{"compound": "Hf4O7Te", "space_group": "Pmm2", "method": "MACE-MPA-0 (machine-learned potential)", "frequency of the lowest Γ-point optical mode (negative values denote imaginary frequencies) [1/cm]": -105.6}
{"compound": "Ag3Cu3Sn2", "space_group": "Pmm2", "method": "revPBE+D3(BJ)", "density of states within about 0.2 eV of the Fermi energy [states/eV per atom]": 0.263}
{"compound": "Ge2InBiTe5", "space_group": "P-3m1", "method": "rev-vdW-DF2", "density of states within about 0.4 eV of the Fermi energy [states/eV per atom]": 0.232}
{"compound": "ordered Ga0.5Al0.5Sb", "space_group": "R3m", "system": "ε_biax = +2.4% in the (0001) plane", "method": "GGA-PBEsol", "ε_zz (z normal to the (0001) plane) [%]": -1.256}